Computed values

DFT (r2SCAN) predicts that PtHfIrO6 (#31) has an enthalpy of formation of -1.76 eV per atom.

r2SCAN+U gives CoCu<sub>5</sub>O<sub>13</sub>Sc<sub>6</sub> (Amm2, no. 38) an energy gain ΔE of the lowest spin order identified, collinear or noncollinear, vs. the candidate's own order of 0.0 meV per magnetic atom, an energy lowering due to spin noncollinearity with the structure frozen of 0.0 meV per magnetic atom, an E(lowest collinear) − E(noncollinear) of 0.0 meV per magnetic atom, an energy lowering from the most stable planar or collinear to a non-coplanar spin structure of 0.0 meV per magnetic atom, an energy gain of the most stable spin configuration, collinear or otherwise, over ferromagnetic alignment of 251 meV per magnetic atom and a magnetization allowing for noncollinear spins of 0.00 T.

PBE0 gives K2NiF4-type O<sub>4</sub>Sr<sub>2</sub>Ti a calculated minimum direct band gap of 4.50 eV, a density of 5.05 g/cm^3 and a decomposition energy (negative if stable) of -11 meV/atom. In the lab, it shows a density of 4.7 g/cm³.

r2SCAN+rVV10 gives LaSbSe (Pnma, no. 62) a calculated energy band gap of 0.40 eV.

DFT (r2SCAN) gives As<sub>6</sub>Mo<sub>2</sub>SnSr (P-1, no. 2) an enthalpy of formation of -0.21 eV per atom.

HSE06 without dispersion (on r2SCAN+rVV10's structures) gives B<sub>2</sub>CS<sub>2</sub>Si (R3m, no. 160) (scheme: MBD, parts: layers) an exfoliation energy (HSE06, no vdW correction) of -3.3 meV/Å².

r2SCAN+rVV10 gives AuMnNbS<sub>4</sub> (P3m1, no. 156) a density of 6.08 g/cm^3, a decomposition energy (negative if stable) of 9 meV/atom, a cohesion energy of 4.65 eV per atom and a DOS at E<sub>F</sub> of 0.15 per eV per atom.

r2SCAN+U+rVV10 gives Ni2Mo2Cl11 (P-1) a volume of 24.2 A^3/atom.

DFT-PBEsol gives Al<sub>2</sub>Mo<sub>2</sub>ScTi<sub>3</sub> (P-4m2, no. 115) an enthalpy of formation of -0.25 eV per atom.

DFT (r2SCAN) predicts that a (213) slab of FeNb<sub>2</sub> (I4/mmm, no. 139) has a work function of 3.82 eV.

r2SCAN+rVV10 predicts that BiAsS3 (P21) has a volume of 26.1 A^3/atom.

r2SCAN+rVV10 predicts that SbSe<sub>2</sub> (C2/m, no. 12) (spin-paired calculation) has an enthalpy of formation of -0.23 eV per atom.

DFT-PBEsol gives a (11-20) slab of BeCo<sub>7</sub>Si<sub>3</sub> (R3m, no. 160) a surface formation energy of 2.35 J/m^2.

DFT (r2SCAN) gives Ba2NbMoO6 (I41/amd) a calculated energy band gap of 0.50 eV.

DFT (r2SCAN) predicts that Ba<sub>2</sub>MgO<sub>3</sub> (C2/c, no. 15) has a density of 5.43 g/cm^3, a decomposition energy (negative if stable) of 31 meV/atom and a cohesion energy of 5.18 eV per atom.

DFT (r2SCAN) gives LuFeSi (Pnma) a total magnetic moment per atom of 0.00 μ_B/atom.

DFT (r2SCAN) gives Nb3WC4 (R-3m) a volume of 11.2 A^3/atom.

DFT (r2SCAN) predicts that a (10-10) slab of wurtzite BrLi has a surface formation energy of 0.20 J/m^2.

DFT (r2SCAN) predicts that AgF<sub>7</sub>Sr<sub>2</sub> (P-1, no. 2) has a density of 4.82 g/cm^3, a decomposition energy (negative if stable) of 13 meV/atom and a cohesion energy of 4.28 eV per atom.

DFT (r2SCAN) predicts that Y2TiAl (P3) (remark: the magnetic order is undecided) has a total magnetic moment per atom of 0.17 μ_B/atom.

DFT (r2SCAN) predicts that BIn<sub>2</sub> (C2, no. 5) has a density of 6.14 g/cm^3, a cohesion energy of 3.62 eV per atom and a DOS at E<sub>F</sub> of 0.28 per eV per atom.

DFT (r2SCAN) predicts that Ba<sub>4</sub>CoFeN<sub>4</sub> (P2<sub>1</sub>/m, no. 11) has a density of 5.38 g/cm^3, a decomposition energy (negative if stable) of 16 meV/atom and a cohesion energy of 4.34 eV per atom.

DFT (r2SCAN) predicts that Cu2Hg2SnSe5 (C2) has a volume of 25.6 A^3/atom.

hybrid DFT (HSE06) gives Cu<sub>3</sub>Ge<sub>2</sub>O<sub>12</sub>Os<sub>2</sub> (Pn-3, no. 201) a bulk modulus calculated with the HSE06 hybrid functional of 248 GPa, a HSE06 shear modulus G of 127 GPa and an elastic modulus E at the HSE06 level of 326 GPa.